DFT results

TiTa2NbC4 [Cmmm], +4.5% shear strain between [100] and [001] by r2SCAN meta-GGA => density of states within about 0.2 eV of the Fermi energy 0.323 states/eV per atom, E_strain 18.52 meV/atom, shearing stress (τ) 12.19 GPa
SnGe2SiO8 [P2/m], +1% biaxial strain in the (001) plane by PBE+D3(BJ) => calculated electronic band gap 1.45 eV
Fe2Co2Ni [I4mm] by PET-OMat-S (machine-learned potential) => volume 11.3 A^3/atom
monoclinic ordered PtGe0.125Si0.875 [Pm], +1.2% biaxial strain in the (001) plane by DFT (PBE) => density of states within about 0.4 eV of the Fermi energy 0.266 states/eV per atom, E_strain 3.623 meV/atom, average in-plane stress (tensile positive) 3.177 GPa
In2Ga3AlAs6 [P3m1] by DFT (PBEsol) => G_Hill 33.27 GPa, aggregate Young's modulus Y (VRH) 84.76 GPa, elastic tensor component C11 109.8 GPa, elastic tensor component C12 43.63 GPa, elastic tensor component C13 30.99 GPa, elastic tensor component C33 131.8 GPa
rhombohedral FeCo2 [R3m], -3% biaxial strain in the (10-10) plane by DFT (PBEsol) => density of states within about 0.2 eV of the Fermi energy 0.959 states/eV per atom, spin polarization P close to the Fermi level -33.89 %, largest on-site spin moment 2.647 μ_B, average in-plane stress (tensile positive) -12.40 GPa
cubic perovskite CaTiO3 by GW (G0W0 from PBE) => calculated direct band gap 3.893 eV [measured: CaTiO3 (orthorhombic perovskite, Pnma): smallest direct gap 3.5 eV (Gamma-Gamma, approximate)]
cubic Sr2HfSnO6 [Fm-3m], at 6 GPa by DFT (PBEsol) => volume 13.1 A^3/atom